DFT results

We ran DFT-LDA on monoclinic ZrTi2S2Se4 (C2/m) and found that its computed band gap is 0.0 eV.